B1 Co6 Pb1 Sn1 (F-43m) by PBEsol+DMFT => largest persistent d-electron local moment in the paramagnet 0.507 μ_B, maximum equal-time d-shell moment 1.495 μ_B, quasiparticle mass renormalization 1.933